DFT results

DFT (r2SCAN) predicts that cubic Ni2O4Sn (space group #227) has a computed band gap Eg of 0.67 eV. DFT-LDA gives monoclinic BaBr2H (space group #10) a computed largest energy gap near the Fermi level of 4.421 eV and a computed energy of the lowest unoccupied state relative to the highest occupied state of 4.421 eV. DFT (PBEsol) gives V substituting for Zn in stannite Cu2ZnSiTe4 (space group I-42m) (1 in 5) a total magnetization of the cell of 3 μB and a largest local magnetic moment (spin contribution) of 2.393 μB. mBEEF gives ZrNbFeCo3 (space group R3m) (remark: doubtful: it includes the strain energy of another functional's geometry) a ZrNbCo4–ZrNbFe4 mixing energy (F-43m endmembers as reference) of -5.022 meV atom⁻¹. MACE-MPA-0 (machine-learned potential) predicts that tetragonal Cr4W (space group #87) has a lowest zone-center optical phonon frequency (negative if imaginary) of 140.7 cm-1. DFT (r2SCAN) predicts that Sc substituting for Bi (6-fold site) in BiO2 (space group P-1) (1 in 12) has a substitutional energy of -3.71 eV. DFT (PBEsol) gives hexagonal Fe6Ge6Sc (10-11) (space group #191) (11.3 Å slab) (remark: not the ground state) a total magnetic moment per atom of 0.72 μB/atom. DFT (r2SCAN) predicts that a neutral boron interstitial defect in tetragonal CuNi3 (space group #139) (32-atom supercell) has a maximum host-atom displacement of 0.138 Å.